First-principles data

r²SCAN run on NaCuO in I4/mmm, at 300 K finished: phonon frequency below which 50% of the heat is carried = 57 cm⁻¹, phonon frequency below which 90% of the heat is carried = 160 cm⁻¹
r²SCAN run on K3Cr11S18 in C2/m, at 300 K finished: phonon frequency below which 50% of the heat is carried = 78 cm⁻¹, phonon frequency below which 90% of the heat is carried = 182 cm⁻¹
r²SCAN+rVV10 run on PSe in P21/c, at 300 K finished: phonon frequency below which 50% of the heat is carried = 32 cm⁻¹, phonon frequency below which 90% of the heat is carried = 126 cm⁻¹
r²SCAN run on alpha-gadolinium pyrosilicate, at 300 kelvin finished: phonon frequency below which 50% of the heat is carried = 63 cm⁻¹, phonon frequency below which 90% of the heat is carried = 216 cm⁻¹
r²SCAN run on FeLa4OS6 in Cm, at 300 kelvin finished: phonon frequency below which 50% of the heat is carried = 32 cm⁻¹, phonon frequency below which 90% of the heat is carried = 134 cm⁻¹
r²SCAN run on orthorhombic zinc silicon nitride, at 600 kelvin finished: phonon frequency below which 50% of the heat is carried = 70 cm⁻¹, phonon frequency below which 90% of the heat is carried = 128 cm⁻¹
r²SCAN+U run on V3GaZn2O8 in R-3, at 600 kelvin finished: phonon frequency below which 50% of the heat is carried = 71 cm⁻¹, phonon frequency below which 90% of the heat is carried = 190 cm⁻¹
r²SCAN+rVV10 run on AlPS4 in I222, at 300 K finished: phonon frequency below which 50% of the heat is carried = 137 cm⁻¹, phonon frequency below which 90% of the heat is carried = 312 cm⁻¹
r²SCAN run on CdGe2O5 in P-1, at 300 kelvin finished: phonon frequency below which 50% of the heat is carried = 62 cm⁻¹, phonon frequency below which 90% of the heat is carried = 284 cm⁻¹
r²SCAN run on Co3Cs2S4 in Ibam, at 300 kelvin finished: phonon frequency below which 50% of the heat is carried = 42 cm⁻¹, phonon frequency below which 90% of the heat is carried = 140 cm⁻¹
r²SCAN run on WGe2 in I4/mmm, at 600 K finished: phonon frequency below which 50% of the heat is carried = 112 cm⁻¹, phonon frequency below which 90% of the heat is carried = 196 cm⁻¹
r²SCAN+rVV10 run on ZrS2 (zirconium disulfide) in R-3m, at 300 kelvin finished: phonon frequency below which 50% of the heat is carried = 50 cm⁻¹, phonon frequency below which 90% of the heat is carried = 150 cm⁻¹
r²SCAN+rVV10 run on MgY2Te4 in C2/m, at 300 kelvin finished: phonon frequency below which 50% of the heat is carried = 38 cm⁻¹, phonon frequency below which 90% of the heat is carried = 94 cm⁻¹
r²SCAN+rVV10 run on Cs2HfS3 in Cmcm, at 300 K finished: phonon frequency below which 50% of the heat is carried = 47 cm⁻¹, phonon frequency below which 90% of the heat is carried = 298 cm⁻¹
r²SCAN run on spinel Co2ZnS4, at 600 kelvin finished: phonon frequency below which 50% of the heat is carried = 72 cm⁻¹, phonon frequency below which 90% of the heat is carried = 186 cm⁻¹
r²SCAN run on CaSe2 in I4/mcm, at 300 kelvin finished: phonon frequency below which 50% of the heat is carried = 62 cm⁻¹, phonon frequency below which 90% of the heat is carried = 127 cm⁻¹